Calculated properties

V3Se4Te2 (P3m1), spins ferromagnetic | HSE06+D3(BJ) | net moment: 0.36 μB/atom
CrNi6Sb (chromium nickel antimonide) (P4/mmm), +1.6% uniaxial strain along [110] | r2SCAN meta-GGA | net moment: 0.36 μB/atom
GdYO4 (gadolinium yttrium oxide) (Cm) | DD-RSH-CAM | net moment: 1.17 μB/atom
Ru-Co-Al compound Ru2CoAl (P4/mmm) | DFT-LDA | net moment: 0.39 μB/atom
Mn3AlB4 (manganese aluminum boride) (Pmmm), +1% biaxial strain in the (001) plane | DFT (PBEsol) | net moment: 0.27 μB/atom
AlCo3 (Pm-3m), +3% biaxial strain in the (001) plane, other dimensions held | DFT (PBEsol) | net moment: 0.97 μB/atom
Fe-Pt-Pd compound FePt4Pd (P4/mmm), spins parallel | r2SCAN meta-GGA | net moment: 0.78 μB/atom
SmNi3B2 (samarium nickel boride) (P6/mmm) | WC | net moment: 0.97 μB/atom
Nb-Ru-Co-Ti compound NbRuCoTi (F-43m) | DFT (PBEsol) (remark: not the ground state) | net moment: 0.37 μB/atom
Cr4NiGaS8 (chromium nickel gallium sulfide) (F-43m) | optB86b-vdW | net moment: 0.77 μB/atom
Ba3HfMn2O9 (barium hafnium manganese oxide) (P-3m1), +3% shear strain between [0001] and [11-20] | HSE06 hybrid DFT | net moment: 0.00 μB/atom
Os2Co3Ge (osmium cobalt germanide) (P-3m1), on the lattice of Fe2Co3Ge | DFT (PBEsol) | net moment: 0.01 μB/atom
W-Mn-Pd compound WMnPd4 (P4/mmm) | WC (remark: not the ground state) | net moment: 0.75 μB/atom
Ta-W-Fe compound TaWFe4 (P-3m1) | r2SCAN meta-GGA | net moment: 1.58 μB/atom
CrRuP (Pnma), at 7.5 GPa | r2SCANh | net moment: 0.00 μB/atom
Eu-Ni-Cu compound EuNiCu2 (R3m) | HSE06 hybrid DFT | net moment: 1.77 μB/atom
Fe-Co-Pd-Ni compound Fe6Co2PdNi (P4mm) | WC | net moment: 2.03 μB/atom
Fe-Co-Ni compound FeCo15Ni4 (P4/mmm) | MS-B86bl | net moment: 1.62 μB/atom
Ra2LaOsO6 (Fm-3m), +1% biaxial strain in the (001) plane | HSE06 hybrid DFT | net moment: 0.30 μB/atom
ZnMn2TiO6 (R3), +1.5% biaxial strain in the (0001) plane, other dimensions held | revPBE0 | net moment: 0.20 μB/atom
KVS2 (R3m) | SCAN | net moment: 0.50 μB/atom
Eu-Ag-Ga compound EuAgGa3 (I4mm) | PBEsol+SOC (remark: not the ground state) | net moment: 1.36 μB/atom
Mn-Fe-Al compound Mn2Fe3Al4 (P-3m1), at 8 GPa | PBEsol+SOC | net moment: 0.66 μB/atom
CaSc2FeO6 (calcium scandium iron oxide) (R-3) | mTASK | net moment: 0.40 μB/atom
V3As2 (vanadium arsenide) (P4/m) | DFT-LDA | net moment: 0.14 μB/atom
Zr-Cr-Mn-Co compound Zr2CrMnCo2 (Cmcm) | HISS (remark: doubtful: it relaxed to a cell whose proportions differ from the given one's by over 8%) | net moment: 1.63 μB/atom
CaMnCl6 (calcium manganese chloride) (R-3) | HSE06 hybrid DFT | net moment: 0.38 μB/atom
Ni-Cu-Al compound Ni2Cu4Al (R3m), -2.4% biaxial strain in the (0001) plane, other dimensions held | HSE06 hybrid DFT | net moment: 0.16 μB/atom
NaInMoF6 (sodium indium molybdenum fluoride) (P312) | optB86b-vdW | net moment: 0.22 μB/atom
Cr-Hg compound CrHg3 (I4/mmm) | DFT-LDA (remark: not the ground state) | net moment: 0.00 μB/atom
SrCu2NiF8 (strontium copper nickel fluoride) (P2/m) | HSE06 hybrid DFT (remark: not the ground state) | net moment: 0.33 μB/atom
Cr-In-Ga compound Cr8InGa (P4/m), +1.5% shear strain between [110] and [001] | MS-B86bl | net moment: 0.00 μB/atom